DFT results

An O atom (of a hydroxyl; neighbours Zn at 2.12 Å (which has 4 O), In at 2.29 Å (5 O), In at 2.60 Å (6 O); H at 0.986 Å; 0.99 Å from the defect) at interstitial H (charge +1; as a hydroxyl; nearest metals Zn at 2.6 Å, Zn at 2.6 Å, In at 2.8 Å, In at 2.9 Å and Ga at 3.2 Å) in a-InGaZnO4 (low density, 5.24 g/cc) was studied in r2SCAN (remark: such values missed their lab check; a learned potential made the glass), where its ¹⁷O C_Q equals -5.01 MHz and its EFG tensor asymmetry equals 0.43.